When the reactant complex for HfCl4 + Si(OH)(NH2)3 → Hf(OSi(NH2)3)Cl3 + HCl in the gas phase (singlet; second reactant: a molecular model of a silanol on nitride; surface modeled: silicon nitride) is calculated with r2SCAN-D4//ωB97X-D3(BJ) (remark: not checked against measurements), the enthalpy at 298 K relative to the separated reactants is -126.3 kJ/mol.
When a Ga atom (bonded to 4 O at 1.80 to 1.89 Å) (the higher in coupling of 2 such) in a-InGaZnO4 (cooling rate 270 K/ps) (pristine structure from quench run 8) is calculated with LAK on r2SCAN geometries (remark: such values missed their lab check; a learned potential made the glass), the quadrupole coupling C_Q of ⁷¹Ga is -12.5 MHz.
When a 3-layer stack of GaS in AbbA BccB AbbA stacking (stacking order: bottom → top, anions: uppercase) is calculated with rev-vdW-DF2 with spin-orbit coupling (remark: not checked against measurements), the mean electrostatic potential at layer 2's atoms minus layer 1's (from the bottom) is -9.6 mV and the mean electrostatic potential at layer 3's atoms minus layer 2's (from the bottom) is 9.6 mV.
When an adatom of C on free-standing monolayer 2H-MoTe2 is calculated with dielectric-dependent range-separated hybrid r2SCAN (remark: the defect holds the carrier little better than the perfect sheet does; the same atoms are lower as another defect; such values missed their lab check), the transition level above valence band (0/-2) is 2.03 eV, the transition level below conduction band (0/-2) is -0.12 eV and the transition level relative to the vacuum level (0/-2) is -3.37 eV.
We ran B3LYP-D4/C-PCM on the second TS of HF-promoted hydrolytic Si–N bond scission in aqueous Si(NH2)3-NHSiH3 (a molecular model of silicon nitride) (3 further explicit waters, etchant at 1 mol/L, associative path; at this point: 2 H transfers) and found that its Si-N distance (bond to the leaving group) is 1.743 Å and its magnitude of the imaginary frequency is 678 cm-1.
When a Cr substitutional on Ga in ordered Ga0.125Al0.875N (space group Cm) (ordered compound, μ_i set to the pure elements) is calculated with HSE (remark: a hybrid suits this metal reservoir poorly; not checked against measurements), the formation energy with Fermi level at valence band top (charge -2) is 9.77 eV.
When hexafluorobutadiene adsorbed on bare monoclinic HfO2(-111) (non-dissociative adsorption, θ = 0.76 nm⁻²) is calculated with r2SCAN+rVV10 (remark: not checked against measurements; at best metastable, as a reacted form is lower in r2SCAN+rVV10), the adsorption energy (negative if bound) is -2.05 eV.
We ran RPBE//rev-vdW-DF2 on Ru(CH2CHCH2)2(a) → Ru(CH2CHCH2)(CH2CHCH)(a) + H(a) on the Ru(0001) facet (remark: the barrier may be far too high, as the path may not begin at the reactant's lowest pose) and found that its activation barrier from the adsorbed reactant is 0.16 eV.
We ran optB88-vdW//rev-vdW-DF2 on OH on the mixed aluminum/iridium-terminated IrAl (110) surface (remark: the same calculation in rev-vdW-DF2 missed its lab check) and found that its formation energy (against H2O(g) and H2(g)) is -0.66 eV.
We ran r2SCAN+rVV10 on a single iridium adatom on a pseudomorphic platinum monolayer on iridium (111) (remark: functionals disagree on its spin; the added element's arrangement is assumed) and found that its distance to the nearest Pt atom (at its lowest site) is 2.51 Å, its height above the clean surface's outermost atom (at its lowest site) is 1.95 Å, its Bader charge (at its lowest site) is 0.05 e, its magnitude of its Hirshfeld spin moment (at its lowest site) is 1.11 μB and its energy in the hcp hollow less that in the fcc hollow is 0.103 eV.
When anatase-type TiO2 containing 2 oxygen vacancies and 2 Ti-site Zn for every 8 formula units (energetically preferred among sampled configurations, mechanically free) is calculated with HSE06 on r2SCAN+rVV10 geometries (remark: the same calculation in r2SCAN+rVV10 missed its lab check; the rutile cell is probably only metastable; the anatase cell is probably only metastable; the anatase cell is partly reconstructed; these methods wrongly put other TiO2 phases below rutile), the energy relative to the rutile phase is -192.4 meV per formula unit.
When the intrinsic stacking fault on (111) in GaAs (space group F-43m) is calculated with HSE06 on r2SCAN geometries, the fault energy is 45.5 mJ/m².
We ran HSE on Y,Gd-codoped polar orthorhombic (Pca2_1) HfO2 with Y on 6.25% and Gd on 6.25% of the cation sites and compensating vacancies on 3.12% of the O sites (fully relaxed, one Hf28Y2Gd2O62 special quasirandom structure (SQS), single-domain, x_1 along the long axis and x_3 along P, with P referenced to fluorite) (remark: not checked against measurements) and found that its elastic constant C44 is 81 GPa, its elastic constant C55 is 63 GPa and its elastic constant C66 is 103 GPa.
We ran optB88-vdW on rev-vdW-DF2 geometries on an ordered monolayer of the carboxylic acid C5H10O2 (R-COOH → RCOO* + ½ H2, R = butyl) on bare Cu(111) (3.64 molecules per nm², 1 per cell) (remark: this kind of calculation missed its lab check; such changes were mostly too negative; noisy by about 0.05 eV) and found that its change in work function on coating is -0.87 eV.
When an O atom (bonded to 1 Si at 1.58 Å and 1 Ru at 2.00 Å with an angle of 119°; 2.0 Å into the amorphous SiO2 from the electrode's outer plane) in a stack of Ru(0001)/a-SiO2/Ru(0001) MIM structure with 1.1 added oxygen atoms per nm² is calculated with PBEsol ΔSCF on r2SCAN geometries (remark: atoms' shifts narrowly missed their lab check; one small model of the interface; the shift's zero is unsure by a few tenths of an eV), the core-level O 1s binding-energy shift (relative to the mean line 3 to 5.5 Å from the metal in the amorphous SiO2) is -1.98 eV, the initial-state part of the O 1s shift (relative to the mean line 3 to 5.5 Å from the metal in the amorphous SiO2) is -0.33 eV and the final-state (screening) part of the O 1s shift (relative to the mean line 3 to 5.5 Å from the metal in the amorphous SiO2) is -1.65 eV.
When gaseous GeCp2⁺ (doublet, in loosely held pieces, cation of: bis(cyclopentadienyl)germanium) is calculated with ωB97X-D3(BJ), the Hirshfeld charge on the Ge atom is 0.42 e and the Hirshfeld spin population on the Ge atom is 0.03.
When polar orthorhombic (Pca21) ZrO2 with Ca on 3.12% of the cation sites and compensating vacancies on 1.56% of the O sites ((111) film at -1% biaxial strain, one quasi-random Zr31CaO63 cell, uniform polarization reversal through the tetragonal structure) is calculated with GGA-PBEsol (remark: the same calculation in r2SCAN+rVV10 missed its lab check; real films switch at far lower fields), the intrinsic coercive field from the path's steepest slope (forward) is 7.6 MV/cm and the intrinsic coercive field from the path's steepest slope (backward) is 6.1 MV/cm.
We ran HISS on substitutional N on the O site in amorphous In-Ga-O (In:Ga = 1:2) (O site originally coordinated by three Ga atoms at 1.86, 1.87 and 2.06 Å) (remark: a learned potential made the glass; not checked against measurements, and a related check on crystals missed; a single hole may be bound too weakly; one site in one model) and found that its effective correlation energy U is 0.60 eV.
When an isolated Cu⁰–Se⁰ atom pair (energies in the center-of-mass system, collision at zero impact parameter, lowest state found) is calculated with scalar-relativistic r2SCAN (remark: not checked against measurements), the distance of closest approach (at 1000 eV) is 0.574 Å and the distance of closest approach (at 3000 eV) is 0.3999 Å.
When the reaction [C2H3O2]* + Hf(OiPr)4 → OiPr* + [C2H3O2]Hf(OiPr)3 (Hf(OiPr)4 = tetraisopropoxohafnium) at a full inhibitor layer of acetic acid (bound by AcOH + OH* → C2H3O2* + H2O; 3.4 per nm²) on amorphous SiO2 with 4.1 OH/nm² (1.45 nm² periodic slab, gas held at 10 Pa) is calculated with transition-state theory on rev-vdW-DF2//r2SCAN+rVV10 (remark: not checked against measurements; an unconfirmed saddle; one patch of a glass that a learned potential made; the slab has a lower form; with estimated vibrations), the log10 of the rate constant of the reaction from the adsorbed state in s⁻¹ (250 °C) is 5.0.
We ran r2SCAN+rVV10//rev-vdW-DF2 on SiH4 adsorbed on Ni/Si-terminated NiSi(111) precovered with 0.6 iPr-dad per nm² (1.54 nm² cell, iPr-dad: 1,4-diisopropyl-1,4-diazabutadiene) (remark: the same calculation in rev-vdW-DF2 missed its lab check on clean surfaces) and found that its adsorption energy (negative if bound) is -0.29 eV.
We ran r2SCAN+rVV10 on acetylacetone (enol) adsorbed on hydroxylated bixbyite In2O3(111), with 3.4 bridging OH per nm² (non-dissociative adsorption, θ = 0.56 nm⁻²) (remark: at best metastable, as a reacted form is lower in r2SCAN+rVV10; a bond of the surface opens) and found that its shortest bond from adsorbate C to surface In is 2.40 Å, its shortest bond from adsorbate O to surface In is 2.26 Å, its shortest bond from adsorbate C to surface O is 1.45 Å, its largest change in C-C bond length on adsorption is 0.144 Å, its largest change in C-O bond length on adsorption is 0.124 Å and its largest change in O-H bond length on adsorption is -0.029 Å.
When monoclinic (P21/c) ZrO2 with Sc on 6.25% of the cation sites and compensating vacancies on 1.56% of the O sites (clamped to the polar phase's (001) plane at 0% biaxial strain, in its own lowest orientation, one quasi-random Zr30Sc2O63 cell) is calculated with r2SCAN+rVV10 (remark: not checked against measurements), the mean static permittivity (at fixed strain) is 19.4, the static permittivity normal to the film (at fixed strain, with its long axis along the film's normal and its twofold axis in the film's plane) is 16.4, the mean optical permittivity is 4.86, the lowest principal static permittivity (at fixed strain) is 16.2, the middle principal static permittivity (at fixed strain) is 20.7 and the highest principal static permittivity (at fixed strain) is 21.2.
We ran PBEsol on rescaled r2SCAN geometries on a suspended (111)-oriented film, 3.02 nm in thickness, of wolfram (space group Im-3m) (33-atomic-layer-thick film) (remark: this method missed its lab check on elements' work functions) and found that its work function is 4.26 eV.